| compound | symmetry | theory | result |
|---|---|---|---|
| CrMoC₂ | P-6m2 | PBEsol, fully quasi-harmonic | mean linear thermal expansion coefficient at 300 K (full QHA, PBEsol) 4.3 ppm/°C |
| PmTiSbO6 | P312 | DFT-PBEsol | mean linear thermal expansion coefficient at 300 K (full QHA, PBEsol) 4.1 ppm/°C; spread in linear CTE across the three axes at 300 K from PBEsol 1.2 ppm/°C |